Calculated properties

harmonic transition-state theory on r²SCAN+rVV10//rev-vdW-DF2 gives the reaction Ru(PhEt)(chd)* → Ru(chd)* + PhEt* on Ru(0001) precovered with 3.8 NH per nm² (1.59 nm² cell, PhEt: ethylbenzene, chd: 1,3-cyclohexadiene) (remark: the same calculation in rev-vdW-DF2 missed its lab check on clean surfaces' barriers; may be too fast, as any rise to the separated fragments isn't counted) a log10 of the forward rate constant in s⁻¹ (200 °C) of 0.7, a log10 of the forward rate constant in s⁻¹ (300 °C) of 2.8 and a log10 of the forward rate constant in s⁻¹ (400 °C) of 4.3. harmonic transition-state theory on optB88-vdW//rev-vdW-DF2 gives the surface reaction CC(O)CO_ads → CC(C)O_ads + O_ads on single-crystal Ir(100) (remark: the same calculation in rev-vdW-DF2 missed its lab check on barriers) a log10 of the forward rate constant in s⁻¹ (200 °C) of -0.6, a log10 of the forward rate constant in s⁻¹ (300 °C) of 1.6, a log10 of the forward rate constant in s⁻¹ (400 °C) of 3.1 and a log10 of the backward rate constant in s⁻¹ (300 °C, per site at unit coverages) of 5.4.